crystal & space group & case & method & remark & workfunction [eV] & experimental value \\
\hline
Mg$_{6}$AuBi$_{2}$ (10-10) & P-62m, hexagonal & 6.6 Å film & r2SCAN+SOC & - & 3.89 & - \\
Zr$_{2}$SeTe$_{3}$ & P-3m1, trigonal & 2D form, 1 layer & r2SCAN+SOC & - & 5.03 & - \\
ζ-Ti$_{4}$N$_{3}$ (11-20) & - & 4.5 Å film & HSE06 & - & 3.03 & - \\
Zr$_{4}$TaN$_{4}$ (001) & I4/m, tetragonal & 4.6 Å film & PBEsol & - & 2.83 & - \\
UCoP$_{2}$ (100) & P4/nmm, tetragonal & 3.7 Å film & BEEF-vdW & doubtful & 4.55 & - \\
YTi$_{2}$Ir$_{2}$ & - & (100) surface slab, about 8 Å thick (on the ordered crystal's own axes) & PBEsol & - & 3.89 & - \\
BaIrO$_{5}$ (010) & P-1, triclinic & 11.6 Å film & r²SCAN & - & 5.13 & - \\
W$_{2}$MoVO$_{8}$ & - & (010) surface slab, about 10 Å thick (on the ordered crystal's own axes), with Se for the outermost O & r²SCAN & doubtful & 4.77 & - \\
Ni$_{2}$Si (010) & Pmmn, orthorhombic & 3.8 Å film & rev-vdW-DF2 & - & 5.14 & Ni2Si (Pnma): work function 4.94 eV \\
Zr$_{2}$PtNi$_{2}$ (100) & P4/mbm, tetragonal & 10.3 Å film & vdW-DF3-opt1 & - & 3.91 & - \\
RhGaSb & F-43m & (110) surface, 10.8 Å film & r²SCAN & - & 4.70 & - \\
Pt$_{5}$PdZn$_{4}$ (110) & P4/mmm, tetragonal & 7.9 Å film & PBEsol & - & 5.08 & - \\
CoCu$_{3}$ (11-20) & P-6m2, hexagonal & 7.5 Å film & r²SCAN & - & 4.42 & - \\
NiAl$_{5}$ (10-10) & P-3m1, trigonal & 7.3 Å film & MS0 & - & 4.22 & - \\
Ta$_{3}$WMn$_{2}$ (110) & P4/mmm, tetragonal & 8.7 Å film & PBEsol & - & 4.75 & - \\
Y$_{3}$CuAl$_{3}$Si$_{2}$ (10-10) & P-62m, hexagonal & 5.9 Å film & r2SCAN+SOC & - & 3.07 & - \\
Ti$_{3}$SiC (001) & Pnma, orthorhombic & 5.9 Å film & PBEsol & - & 4.06 & - \\
Ti$_{8}$AlSb$_{2}$ (001) & C2/m, monoclinic & 12.7 Å film & PBEsol & - & 3.75 & - \\
SrPdP (11-20) & P6$_{3}$/mmc, hexagonal & 4.1 Å film & TM & - & 3.13 & - \\
Sc$_{5}$HfZn$_{6}$ & - & (010) surface slab, about 14 Å thick ({110} on the underlying cubic axes) & PBEsol & - & 3.87 & - \\
Ta$_{3}$Mo (010) & P2$_{1}$/m, monoclinic & 6.9 Å film & HSE06 & - & 4.86 & - \\
Co$_{2}$Ni$_{3}$ (001) & I4/mmm, tetragonal & 17.5 Å film & r2SCAN+rVV10 & - & 4.64 & - \\
MgIrZn (110) & I4mm, tetragonal & 4.4 Å film & r²SCAN & - & 4.08 & - \\
Fe3PtPd2 & Pmmm & (110) surface, 8.7 Å film & PBEsol & - & 4.99 & - \\
CaNiAgGe & P4/nmm & (100) surface, 3.9 Å film & HSE06 & - & 3.91 & - \\
CaY$_{2}$Ag$_{6}$ (10-10) & P6/mmm, hexagonal & 21.0 Å film & r²SCAN & - & 3.75 & - \\
Zr$_{2}$CoGa$_{3}$ & - & (10-10) surface slab, about 9 Å thick (on the ordered crystal's own axes) & r²SCAN & - & 3.66 & - \\
YbAl3 & - & (311) film, about 8 Å thick, with In for the outermost Al & PBEsol & - & 3.64 & - \\
V$_{5}$Cr$_{4}$Zn (101) & P4/mmm, tetragonal & 11.4 Å film & r²SCAN & - & 3.82 & - \\
CoNiCu$_{3}$ (11-20) & R3m, rhombohedral & 5.0 Å film & PBEsol & - & 4.57 & - \\
Ru$_{5}$Ir (10-10) & P-62m, hexagonal & 4.0 Å film & PBEsol & - & 4.50 & - \\
BaMgAg (100) & I4/mmm, tetragonal & 11.8 Å film & N12 & - & 2.65 & - \\